Calculated properties

Within r2SCAN meta-GGA, a (100) film of TaVMo (about 8 Å thick (on the ordered crystal's own axes), with Cr for the outermost V) (remark: doubtful) is found to have a WF of 3.68 eV. The (110) face of tetragonal Mg₄ZrAg₅ (P4/mmm) (8.9 Å film) was studied in GAM, where its WF equals 3.83 eV. The (010) face of monoclinic Ta₂Mo₂C₃ (C2/m) (6.2 Å film) was studied in GGA-PBEsol, where its WF equals 4.00 eV. A (010) film of Sr3Al2Ge2 (about 7 Å thick, with Ga for the outermost Al) was studied in r2SCAN meta-GGA, where its WF equals 3.45 eV. Within GGA-PBEsol, the (110) face of tetragonal HfPd₂Ag (P4/mmm) (4.8 Å film) is found to have a WF of 4.35 eV. The (101̄1) face of trigonal Cu₂SnP₂ (P3̄m1) (11.8 Å film) was studied in r2SCAN+D3(BJ), where its WF equals 4.52 eV. Within r2SCAN+rVV10, the (101̄1) face of rhombohedral FeNi₆ (R3̄) (4.1 Å film) is found to have a WF of 4.23 eV. Within GGA-PBEsol, the (101) face of tetragonal PrCo₂B₂ (I4/mmm) (6.6 Å film) is found to have a WF of 4.43 eV. Within GGA-PBEsol, the (100) face of tetragonal ordered Sr₀.₅Ca₀.₅Si₂ (I4̄m2) (8.6 Å film) is found to have a WF of 3.29 eV. Within HSE06 hybrid DFT, the (11-20) surface of AgAl7 (R-3m) (4.3 Å film) is found to have a WF of 4.22 eV. The (010) face of orthorhombic Pd₃Ge (Pnma) (11.6 Å film) was studied in r2SCAN+SOC, where its WF equals 4.46 eV. The (100) face of tetragonal silver(II) sulfate (I4̄) (11.7 Å film) was studied in MS-PBEl, where its WF equals 7.17 eV. The (010) face of monoclinic Mg₂Pd₃As₂ (C2/m) (9.2 Å film) was studied in GGA-PBEsol, where its WF equals 4.46 eV. Within DFT-LDA, a 2D sheet of monoclinic TaSnSe₄ (C2/m) (2 layers) (remark: doubtful) is found to have a WF of 5.57 eV. Within HSE06 hybrid DFT, the (010) face of orthorhombic MnIr₅ (Cmmm) (17.0 Å film) (remark: doubtful) is found to have a WF of 5.37 eV. A neutral hafnium vacancy (V_Hf) in a sheet of HfTi₂Te₆ (36-atom cell) was studied in r2SCAN+D3(BJ), where its WF equals 5.43 eV. The (001) face of tetragonal Ag₂Cu₃ (I4/mmm) (8.7 Å film) was studied in r2SCAN meta-GGA (remark: doubtful), where its WF equals 4.32 eV. Within GGA-PBEsol, the (100) surface of EuAu2Ge2 (I4/mmm) (4.4 Å film) is found to have a WF of 4.21 eV. Within HSE06 hybrid DFT, the (100) face of tetragonal LaIrRhSb₂ (P4/nmm) (6.8 Å film) is found to have a WF of 4.10 eV. Within vdW-DF2, the (100) face of monoclinic Co₄Ni (C2/m) (3.5 Å film) is found to have a WF of 4.51 eV. Within v2-sregTM, the (100) face of tetragonal TaRuCo₂ (I4/mmm) (9.2 Å film) is found to have a WF of 4.58 eV. Within HSE06+D3(BJ), a sheet of PtV2S6 (C2/m) (2 layers) (remark: doubtful) is found to have a WF of 5.63 eV. The (010) face of monoclinic Sc₆SeS₅ (C2/m) (5.5 Å film) was studied in GGA-PBEsol, where its WF equals 2.94 eV. The (100) face of B19 MoRh (Pmma) (13.1 Å film) was studied in GGA-PBEsol, where its WF equals 4.80 eV. Within HISS, the (101) surface of SrNi2Ge2 (I4/mmm) (11.5 Å film) is found to have a WF of 4.44 eV. The (110) face of tetragonal Ni₂CuAl₃ (P4/mmm) (8.2 Å film) was studied in GGA-PBEsol, where its WF equals 4.76 eV. Within GGA-PBEsol, the (100) surface of ZrNb2C2 (Immm) (4.8 Å film) is found to have a WF of 3.54 eV. The (010) surface of RbKN4 (C2/m) (8.9 Å film) was studied in r2SCAN meta-GGA, where its WF equals 1.15 eV. The (110) surface of BaAu2Al3 (C2/m) (8.4 Å film) was studied in GGA-PBEsol, where its WF equals 3.37 eV. Within HSEsol, a thin film exposing the (112̄0) face of NiAuSnSb (about 10 Å thick (on the ordered crystal's own axes), with Ge for the outermost Sn) is found to have a WF of 4.79 eV. Within DFT-LDA, the (0001) face of hcp cobalt (9.9 Å film) is found to have a WF of 5.40 eV. As measured, it has a work function of 5.2 eV (single crystal, (0001) face, angle-resolved photoemission). Within BEEF-vdW, the (101) face of tetragonal MgMn₂Rh₃ (P4/mmm) (11.4 Å film) is found to have a WF of 4.25 eV.